bare In0.5Ga0.5As(110), recoil ejection of In from the surface, kick along the outward normal to the In atom, which has 3 In-As bonds to the surface and lies 0.71 Å below the highest atom, 1.46 nm² cell at 0 K, one trajectory after a recoil of 6.059 eV | r²SCAN molecular dynamics | E⊥(In) at t = 16.68 fs: 5.51 eV | E⊥(In) at t = 35.16 fs: 4.44 eV | E⊥(In) at t = 52.34 fs: 3.60 eV | E⊥(In) at t = 74.9 fs: 3.16 eV | E⊥(In) at t = 98.77 fs: 2.81 eV | E⊥(In) at t = 119.97 fs: 2.44 eV